LAK on r2SCAN geometries run on amorphous InGaZnO4 (cooled at 3 K/ps), O atom (bonded to 2 In, 1 Ga and 1 Zn at 1.95 to 2.15 Å), defect-free, quenched sample 4 (remark: such values missed their lab check; a learned potential made the glass) finished: ¹⁷O C_Q = 2.13 MHz
r2SCAN run on monoclinic HfO₂ (P2₁/c), O vacancy next to a Nb substitutional on Hf, O site, CN = 4 (Hf), d_avg = 2.20 Å, M = 0 μB (q = +1), 1 μB (q = 0) (remark: such barriers missed their lab check, and real ones can be far lower) finished: classical electron-capture energy barrier from the crossing of the configuration-coordinate curves, initial charge +1 = 0.14 eV, electron capture barrier from Marcus theory (initial charge state +1) = 0.12 eV
rev-vdW-DF2 run on interstitial H in the subsurface of Si-terminated IrSi(011), axes b < a < c, the most weakly bound atom of an adsorbed layer of 10.2 H atoms/nm² (8 per cell), with the others left on the surface, most stable site 2.15 to 4.3 Å deep (remark: a whole plane shifted sideways, so it may depend on the slab's size) finished: maximum displacement d_max of any host atom in response to all H in the supercell = 0.30 Å, substrate distortion energy E_dist per cell from all hydrogen atoms combined = 0.82 eV
rev-vdW-DF2 run on reaction Ru(C2H5)Cp(CO)2* → Ru(CH3CH)Cp(CO)2* + H* on Ru(0001) precovered with 1.3 (Cp) per nm², slab cell with a surface area of 1.59 nm² finished: length of the breaking C-H bond in the transition state = 1.46 Å, imaginary frequency of the transition state (magnitude, rigid slab) = 740 cm^-1, net charge on the adsorbate at the saddle point (Bader partitioning) = -1.04 e, change in forward activation energy on including zero-point energy = -0.16 eV
transition-state theory on ωB97M-V//r2SCAN+rVV10 run on α-cristobalite SiO₂(101) terminated by 4.9 non-geminal single silanol groups per nm², reaction O-H* + GaEt3 → O-GaEt2* + C2H6 (first ligand exchange), in-plane supercell area 1.63 nm² (remark: r2SCAN+rVV10 missed its lab check on barriers) finished: common logarithm of the rate constant in s⁻¹ for the adsorbed reactant to cross the barrier at 100 °C = 2.2, common logarithm of the rate constant in s⁻¹ for the adsorbed reactant to cross the barrier at 200 °C = 4.5, common logarithm of the rate constant in s⁻¹ for the adsorbed reactant to cross the barrier at 300 °C = 5.9, common logarithm of the rate constant in s⁻¹ for the adsorbed reactant to cross the barrier at 400 °C = 7.0
ωB97M-V with measured sublimation enthalpies run on the reaction MoO2Br2(g) + 3/2 N2H4(g) → Mo(s) + 3/2 N2(g) + 2 HBr(g) + 2 H2O(g) (remark: this method missed its lab check) finished: heat of reaction at 298 K (ΔH) = -2.27 eV
scalar-relativistic r2SCAN run on an isolated pair of neutral V and Pd atoms, lowest electronic state found finished: HOMO energy at 0.6 Å = -3.54 eV, HOMO energy at 0.7 Å = -3.90 eV, HOMO energy at 0.8 Å = -4.01 eV, HOMO energy at 0.9 Å = -4.17 eV, HOMO energy at 1 Å = -4.23 eV, HOMO energy at 1.1 Å = -3.33 eV
HSE06 run on Si, Si self-interstitial next to substitutional Ge, charge -1, spin 1/2, about Cs symmetry, nucleus: Si with 4 Si at 2.35 to 2.37 Å, 5.24 Å from the atom with the most spin, mean of 2 alike (remark: probably depends on the cell's size; sensitive to the k-mesh; rough, as it's sensitive to the k-mesh; the isotropic part lacks core polarization) finished: ²⁹Si isotropic hf coupling (A_xx + A_yy + A_zz)/3 = -6.32 MHz, anisotropic ²⁹Si hyperfine constant b (A∥ = a + 2b) = -1.61 MHz
rev-vdW-DF2 run on SiH₃F(ads) → SiH₂F(ads) + H(ads) on Ti₅Si₃(0001) with mixed Si/Ti termination (remark: not checked against measurements; the program warned about an electronic state) finished: ΔE_rxn (species adsorbed separately) = -0.95 eV
r2SCAN run on excess Ga atom dissolved in fluorosilicate glass (SiOF) at 7% F, in the 0 charge state, mean over the most stable site of each cell (remark: this method missed its lab check; the glass is a bond-switching model) finished: shortest Ga–X distance (X = any atom) = 2.87 Å
PBE0-D3(BJ)//ωB97X-D3(BJ) run on process SiF₃(NiPr₂)(g) + e⁻ → SiF₂(NiPr₂)(g) + F⁺(g) + 2e⁻ (remark: not checked against measurements) finished: reaction threshold energy from thermochemistry at 0 K = 24.16 eV
scalar-relativistic MP2 run on free pair of neutral neon and mercury atoms, ΔE = E_pair − ΣE_atom, lowest electronic state identified (remark: not checked against measurements) finished: interaction energy at a separation of 2 Å = 1.973 eV, interaction energy at a separation of 2.2 Å = 0.976 eV, interaction energy at a separation of 2.4 Å = 0.481 eV, interaction energy at a separation of 2.6 Å = 0.231 eV, interaction energy at a separation of 2.8 Å = 0.105 eV, interaction energy at a separation of 3 Å = 0.042 eV
r2SCAN on r2SCAN+rVV10 geometries run on slab model of the orthorhombic Pca21 ZrO₂ (111) surface (free-standing, 5 cation layers), polar direction c, 46 Å² surface cell with 2 F⁻ attached to the positive face and 2 O exchanged for F on the negative face (remark: not checked against measurements; includes the effect of the field from its faces' net charge) finished: surface excess energy per unit area, averaged over the top and bottom surfaces and referenced to the crystal and free HF and H₂O at 0 K = 0.323 J/m^2, formation energy relative to bulk monoclinic P21/c and gas-phase HF and H₂O at 0 K = 142.3 meV per cation, energy change ΔE on adding charges to the faces of the bare film by uptake of HF and loss of H₂O (per pair, negative when favoured) = -2.928 eV
rev-vdW-DF2 run on substitutional P on one Al site 4.0 Å below the Al-terminated Al₃Ta(110) surface finished: P height above the topmost atoms of the clean surface = -3.99 Å, P off-centering distance = 0.03 Å, P–Ta NN distance = 2.51 Å, P–Al NN distance = 2.91 Å, atoms-in-molecules (AIM) charge of phosphorus = -1.30 e, max. host atom displacement = 0.23 Å
PBE0-D3(BJ)/SMD//B3LYP-D4 with no outer waters run on ligand exchange [Ti(OH)₄(H₂O)₂] + C₅H₉NO₄ → [Ti(C₅H₇NO₄)(OH)₂(H₂O)] + 3 H₂O in water, ligand, in any protonation state: L-glutamate (remark: not checked against measurements, and ωB97M-V/SMD's mean absolute error on binding constants is 8.1 log units) finished: log K at 25 °C = 9.0
ωB97M-V/SMD//B3LYP-D4 run on aqueous cleavage of the B-O bond of B(OH)2-OSi(OH)3 (a cluster model of borosilicate glass) by OH⁻ with N(CH3)4⁺, microsolvated by 3 additional H2O, c(preassociated etchant) = 1 mol/L, associative path (remark: this method missed its lab check) finished: Gibbs energy of activation at 25 °C taken as the largest increase from the reactants or any preceding minimum = 35.5 kJ/mol, log10 of the Eyring rate constant per bond (s⁻¹) at 25 °C and 1 M preassociated etchant = 6.6
ωB97M-V//ωB97X-D3(BJ) run on gas-phase dissociation FeF2(CO)4⁻ (rearranged) → FeF(CO)4 + F⁻ (remark: not checked against measurements; the double hybrid and the other functionals disagree; far from the other functionals) finished: 0 K dissociation energy = 2.13 eV
PBEsol run on β-Si₃N₄(0001) surface terminated with 6.0 NH₂ and 6.0 NH per nm², band of the symmetric N-H stretch of weakly hydrogen-bonded NH2 bonded to Si (9 modes per cell), 1.5 nm² per periodic cell (remark: not checked against measurements; rough, from few k-points) finished: IR intensity per cell summed over both in-plane directions = 2000 km/mol
ωB97M-V//ωB97X-D3(BJ) run on gaseous RuClBr3, name: tribromochlororuthenium (remark: a ground state's spin is unsure) finished: E(anion, optimized) − E(anion, neutral geometry) = -0.96 eV
r2SCAN-D4//ωB97X-D3(BJ) run on gaseous WF4(OH), name: tetrafluoro(hydroxo)tungsten (remark: not checked against measurements) finished: VIE = 8.85 eV, AIE = 8.21 eV, EA (vertical) = 1.02 eV
rev-vdW-DF2 run on CoCl adsorbed on Si-terminated CoSi₂(111) precovered with 8.1 Cl per nm², slab cell with a surface area of 1.12 nm² (remark: the layer rearranges into a higher form than its reference, and a lower one may exist) finished: net adsorbate charge (Bader partitioning of the electron density) = -0.37 e, work function shift upon adsorption = -0.25 eV, largest harmonic frequency of the adsorbed species = 406 cm^-1
r2SCAN+rVV10 run on wurtzite CdSe (P63mc), Ti on Cd's site finished: Bader charge on Ti for defect charge state q = +2 = 1.73 e, Bader charge on Ti for defect charge state q = +1 = 1.61 e, Bader charge on Ti for defect charge state q = 0 = 1.36 e
r2SCAN run on amorphous In-Ga-Zn oxide (In:Ga:Zn = 1:1:2), O atom (bonded to 1 In and 2 Ga; 2.96 Å from the defect) at interstitial H (charge -1; as a hydroxyl; nearest metals Zn at 2.4 Å, Zn at 2.5 Å, Zn at 2.6 Å, In at 2.8 Å and Zn at 3.1 Å) (remark: not checked against measurements; a learned potential made the glass; it may ionize in a larger cell; metals trap two of the electrons, and in HSE06 such forms are almost never as stable as charge +1; without the cell's charged background, about 0.2 eV higher per unit of positive charge; with the core hole its sign may differ) finished: initial-state O 1s core-level shift (CLS) from the mean O binding energy in the defect-free film = -0.30 eV, change in the atom's initial-state O 1s binding energy on introducing the defect = -0.22 eV
B2GP-PLYP-D3(BJ)//ωB97X-D3(BJ) run on electron-induced heterolytic cleavage GaCl₂(OH) → GaCl(OH)⁺ + Cl⁻ in the gas phase (remark: not checked against measurements) finished: reaction threshold energy from thermochemistry at 0 K = 8.60 eV